DFT results

When Sc2RuSi in Fm-3m is calculated with r2SCAN, the bulk resistivity at room temperature is 32.8 μΩ-cm.
When PtHg$_{4}$ in Im-3m is calculated with r2SCAN, the bulk resistivity at room temperature is 20.7 μΩ-cm.